{"formula": "Si(100)-(2×1), with one F on each dimer atom", "case": "B atom (in BCl2; bonded to 2 Cl, and to F of the surface) of reacted BCl3 (split into BCl2F (with F from the slab, with no bond to the surface) and Cl (on Si)), coverage 0.85 per nm²", "xc": "PBEsol ΔSCF on r2SCAN+rVV10 geometries", "remark": "its lab check passed, but had no case like this; other products may be lower; less sure, as electrons probably drifted into a level that the hole pulls down", "B 1s core-electron binding energy (CEBE) from the adsorbate-free substrate's vacuum level on a scale anchored to one measured line [eV]": 199.81}